Calculated properties

When OZn (R3m) (+4.5% [0001] uniaxial strain, lateral dimensions fixed) is calculated with r²SCAN, the calculated band gap is 1.05 eV. In experiments on unstrained OZn (P63mc), the band gap is 3.2 eV (bulk). When LaIrGe2Sn (I4mm) is calculated with GGA-PBEsol, the bulk modulus is 107 GPa. When Cu₃O (P3̄1m) is calculated with GGA-PBEsol, the volume is 10.6 Å³ per atom. When AlCu₂Ni₂ (I4/mmm) ((001)-plane biaxial strain: -1%) is calculated with r²SCAN (remark: without LO-TO splitting), the top optical phonon is 343 cm⁻¹. We ran r²SCAN on Li₂Sc₃Zn (P4/mmm) and found that its calculated band gap is 0.00 eV. We ran HSE on Se₃Y₂ (C2/m) ((001)-plane biaxial strain: +3%) and found that its calculated band gap is 2.03 eV. We ran r²SCAN on As₄Ga₅N (Imm2) and found that its energy of formation is -0.35 eV per atom. When Ti4N4At3Br (Fmm2) is calculated with optB88-vdW (remark: doubtful: it includes the strain energy of another functional's geometry), the energy of formation is -1.43 eV per atom.